DFT results

- Fe2CoNi (P4/mmm), +0.5% uniaxial strain along [001]: LDA a 2.843 Å, lattice parameter c 5.238 Å, density ρ 8.997 g/cm3, mean NN distance 2.398 Å, shortest Fe–X distance (X in the first shell) 2.397 Å, longest Fe–X distance (X = first-shell neighbor) 2.843 Å
- Ti3P2S3 (P-62m), -1% biaxial strain in the (0001) plane: PBE a 6.725 Å, lattice parameter c 3.412 Å, density ρ 3.749 g/cm3, mean NN distance 2.428 Å, shortest P–X distance (X in the first shell) 2.674 Å, longest P–X distance (X = first-shell neighbor) 2.674 Å
- kieserite-type MgH₂SeO₅, +1.5% uniaxial strain along [010]: PBE a 6.956 Å, b 8.426 Å, lattice parameter c 7.726 Å, density ρ 3.020 g/cm3, mean NN distance 1.488 Å, shortest Se–X distance (X in the first shell) 1.658 Å
- LaAgV2O6 (P4/mmm), at 4 GPa: PBE a 3.819 Å, lattice parameter c 7.664 Å, density ρ 6.606 g/cm3, mean NN distance 2.050 Å, shortest V–X distance (X in the first shell) 1.828 Å, longest V–X distance (X = first-shell neighbor) 2.004 Å
- Pb2ZrTiO6 (Pmm2): PBE a 4.022 Å, b 7.971 Å, lattice parameter c 4.468 Å, density ρ 7.529 g/cm3, mean NN distance 2.039 Å, shortest Pb–X distance (X in the first shell) 2.479 Å
- sodium bismuth sulfide (No. 166), at 4.5 GPa: PBEsol a 3.929 Å, lattice parameter c 19.32 Å, density ρ 5.710 g/cm3, mean NN distance 2.780 Å, shortest S–X distance (X in the first shell) 2.779 Å, longest S–X distance (X = first-shell neighbor) 2.785 Å
- Ga₃PAs₂ (No. 186): PBEsol a 3.935 Å, lattice parameter c 19.48 Å, density ρ 4.959 g/cm3, mean NN distance 2.401 Å
- TiPt₃Si₄ (No. 6): PBE a 5.586 Å, b 3.574 Å, lattice parameter c 6.222 Å, density ρ 9.964 g/cm3, mean NN distance 2.464 Å, β (conventional cell) 90.12 °
- MoSi3C4 (P3m1): PBEsol a 3.088 Å, lattice parameter c 10.59 Å, density ρ 4.335 g/cm3, mean NN distance 1.902 Å, shortest Si–X distance (X in the first shell) 1.881 Å, longest Si–X distance (X = first-shell neighbor) 1.920 Å
- Sn₂SSe₃ (No. 12): PBE+D3(BJ) a 24.75 Å, b 3.801 Å, lattice parameter c 6.572 Å, density ρ 5.640 g/cm3, mean NN distance 2.680 Å, β (conventional cell) 105.3 °
- tetragonal PTO, +0.75% uniaxial strain along [110]: PBE a 3.852 Å, lattice parameter c 4.727 Å, density ρ 7.174 g/cm3, mean NN distance 1.992 Å, shortest O–X distance (X in the first shell) 1.742 Å, longest O–X distance (X = first-shell neighbor) 1.994 Å [experimental value: unstrained PbTiO3 (tetragonal, P4mm): a = 3.905, c = 4.152 Å (298 K), density = 7.999 g/cm³ (single crystal)]
- Zn₂SSe (No. 156): PBE a 3.948 Å, lattice parameter c 6.484 Å, density ρ 4.587 g/cm3, mean NN distance 2.392 Å, shortest interatomic distance involving Zn 2.360 Å
- ZrSi3O8 (P3), +1.6% uniaxial strain along [0001]: r²SCAN a 5.260 Å, lattice parameter c 9.287 Å, density ρ 2.265 g/cm3, mean NN distance 1.643 Å, shortest O–X distance (X in the first shell) 1.609 Å, longest O–X distance (X = first-shell neighbor) 1.623 Å
- LiTl₃Ga₃Bi (No. 99): PBEsol a 4.879 Å, lattice parameter c 7.870 Å, density ρ 9.204 g/cm3, mean NN distance 2.944 Å, shortest Bi–X distance (X in the first shell) 3.020 Å, longest Bi–X distance (X = first-shell neighbor) 3.671 Å
- VPtTe4 (P2/m), +2% biaxial strain in the (001) plane: PBE+D3(BJ) a 5.737 Å, b 3.906 Å, lattice parameter c 6.690 Å, density ρ 8.380 g/cm3, mean NN distance 2.697 Å, shortest V–X distance (X in the first shell) 2.684 Å
- HfPtSe4 (P2/m): r2SCAN+D3(BJ) a 6.067 Å, b 3.741 Å, lattice parameter c 6.195 Å, density ρ 8.145 g/cm3, mean NN distance 2.565 Å, β (conventional cell) 91.59 °